Calculated properties

## CrRh<sub>4</sub>Pt (space group #47)
r2SCAN+SOC results
magnetic anisotropy constant: 0.32 MJ/m³
magnetic anisotropy energy: 0.17 meV per magnetic atom

## Fe<sub>4</sub>Co<sub>2</sub>SnSi (space group #115)
r2SCAN+SOC results
magnetic anisotropy constant: 0.34 MJ/m³
magnetic anisotropy energy: 0.034 meV per magnetic atom
magnetic anisotropy field: 0.59 T
magnetic hardness parameter: 0.45
bound on the energy product: 401 kJ/m³

## NiPt<sub>5</sub> (space group #12)
r2SCAN+SOC results
magnetic anisotropy constant: 0.62 MJ/m³
magnetic anisotropy energy: 0.34 meV per magnetic atom
magnetic anisotropy field: 4.2 T
magnetic hardness parameter: 2.40
bound on the energy product: 27 kJ/m³

## CrNi6Al (space group P4/mmm)
r2SCAN+SOC results
magnetic anisotropy constant: -0.084 MJ/m³
magnetic anisotropy energy: -0.046 meV per magnetic atom

## Cr<sub>2</sub>Ni<sub>9</sub>Al (space group #123)
r2SCAN+SOC results
magnetic anisotropy constant: 0.34 MJ/m³
magnetic anisotropy energy: 0.14 meV per magnetic atom
magnetic anisotropy field: 2.7 T
magnetic hardness parameter: 2.09
bound on the energy product: 19 kJ/m³

## FeOCl (space group #59)
r2SCAN+SOC results
magnetic anisotropy constant: 0.48 MJ/m³
magnetic anisotropy energy: 0.15 meV per magnetic atom

## Fe<sub>4</sub>CoB<sub>2</sub>P (space group #140)
r2SCAN+SOC results
magnetic anisotropy constant: 0.41 MJ/m³
magnetic anisotropy energy: 0.039 meV per magnetic atom
magnetic anisotropy field: 0.71 T
magnetic hardness parameter: 0.50
bound on the energy product: 413 kJ/m³

## CrMnFe<sub>2</sub> (space group #71)
r2SCAN+SOC results
magnetic anisotropy constant: 0.76 MJ/m³
magnetic anisotropy energy: 0.059 meV per magnetic atom
magnetic anisotropy field: 1.4 T
magnetic hardness parameter: 0.71
bound on the energy product: 375 kJ/m³

## SrFeCoSi<sub>2</sub> (space group #119)
r2SCAN+SOC results
magnetic anisotropy constant: -0.063 MJ/m³
magnetic anisotropy energy: -0.017 meV per magnetic atom

## MnTa<sub>2</sub>Se<sub>5</sub> (space group #63)
r2SCAN+SOC results
magnetic anisotropy constant: 0.015 MJ/m³
magnetic anisotropy energy: 0.017 meV per magnetic atom

## Sc3CoRu2Sn3 (space group P-62m)
r2SCAN+SOC results
magnetic anisotropy constant: 0.25 MJ/m³
magnetic anisotropy energy: 0.25 meV per magnetic atom

## HfMnRh<sub>4</sub>Zn<sub>2</sub> (space group #123)
r2SCAN+SOC results
magnetic anisotropy constant: 0.90 MJ/m³
magnetic anisotropy energy: 0.64 meV per magnetic atom

## Sc<sub>3</sub>NbCo<sub>8</sub> (space group #160)
r2SCAN+SOC results
magnetic anisotropy constant: 0.012 MJ/m³
magnetic anisotropy energy: 0.0015 meV per magnetic atom

## ScTiCoRh (space group #99)
r2SCAN+SOC results
magnetic anisotropy constant: -0.0046 MJ/m³
magnetic anisotropy energy: -0.0017 meV per magnetic atom

## Mn<sub>4</sub>InSnC<sub>2</sub> (space group #187)
r2SCAN+SOC results
magnetic anisotropy constant: 0.56 MJ/m³
magnetic anisotropy energy: 0.093 meV per magnetic atom

## MnNi14Cu (space group P4/mmm)
r2SCAN+SOC results
magnetic anisotropy constant: -0.27 MJ/m³
magnetic anisotropy energy: -0.019 meV per magnetic atom

## RhPd<sub>2</sub>Pt<sub>8</sub> (space group #12)
r2SCAN+SOC results
magnetic anisotropy constant: 1.75 MJ/m³
magnetic anisotropy energy: 1.8 meV per magnetic atom
magnetic anisotropy field: 13 T
magnetic hardness parameter: 4.51
bound on the energy product: 21 kJ/m³

## FeNbO4 (space group C2/m)
r2SCAN+SOC results
magnetic anisotropy constant: 0.14 MJ/m³
magnetic anisotropy energy: 0.067 meV per magnetic atom

## TaCo<sub>3</sub> (space group #166)
r2SCAN+SOC results
magnetic anisotropy constant: 0.64 MJ/m³
magnetic anisotropy energy: 0.063 meV per magnetic atom
magnetic anisotropy field: 3.5 T
magnetic hardness parameter: 1.97
bound on the energy product: 41 kJ/m³

## Mn<sub>2</sub>CoGe (space group #44)
r2SCAN+SOC results
magnetic anisotropy constant: 0.27 MJ/m³
magnetic anisotropy energy: 0.030 meV per magnetic atom

## Y<sub>4</sub>CoPd<sub>3</sub> (space group #123)
r2SCAN+SOC results
magnetic anisotropy constant: -0.045 MJ/m³
magnetic anisotropy energy: -0.047 meV per magnetic atom

## Hf<sub>2</sub>Co<sub>2</sub>Ni (space group #71)
r2SCAN+SOC results
magnetic anisotropy constant: 0.43 MJ/m³
magnetic anisotropy energy: 0.10 meV per magnetic atom

## CaMn<sub>2</sub>C<sub>2</sub> (space group #70)
r2SCAN+SOC results
magnetic anisotropy constant: 0.28 MJ/m³
magnetic anisotropy energy: 0.053 meV per magnetic atom

## CrPdPt<sub>4</sub> (space group #47)
r2SCAN+SOC results
magnetic anisotropy constant: 4.00 MJ/m³
magnetic anisotropy energy: 2.2 meV per magnetic atom

## Hf<sub>2</sub>FeRh (space group #225)
r2SCAN+SOC results
magnetic anisotropy constant: 0.44 MJ/m³
magnetic anisotropy energy: 0.18 meV per magnetic atom

## SrCrO3 (space group P4/mbm)
r2SCAN+SOC results
magnetic anisotropy constant: 0.20 MJ/m³
magnetic anisotropy energy: 0.069 meV per magnetic atom

## Gd<sub>2</sub>(C<sub>3</sub>H<sub>2</sub>O<sub>6</sub>)<sub>3</sub>·6H<sub>2</sub>O (space group #155)
r2SCAN+SOC results
magnetic anisotropy constant: -0.012 MJ/m³
magnetic anisotropy energy: -0.021 meV per magnetic atom

## VZn3 (space group R-3m)
r2SCAN+SOC results
magnetic anisotropy constant: 0.0017 MJ/m³
magnetic anisotropy energy: 0.0006 meV per magnetic atom

## TiFe4Al8 (space group I4/mmm)
r2SCAN+SOC results
magnetic anisotropy constant: -0.27 MJ/m³
magnetic anisotropy energy: -0.076 meV per magnetic atom

## MnSc<sub>3</sub>Se<sub>6</sub> (space group #148)
r2SCAN+SOC results
magnetic anisotropy constant: 0.042 MJ/m³
magnetic anisotropy energy: 0.063 meV per magnetic atom

## YFe<sub>2</sub>Co (space group #166)
r2SCAN+SOC results
magnetic anisotropy constant: 0.19 MJ/m³
magnetic anisotropy energy: 0.025 meV per magnetic atom
magnetic anisotropy field: 0.43 T
magnetic hardness parameter: 0.44
bound on the energy product: 233 kJ/m³

## YCo<sub>2</sub>Ga (space group #51)
r2SCAN+SOC results
magnetic anisotropy constant: 0.15 MJ/m³
magnetic anisotropy energy: 0.031 meV per magnetic atom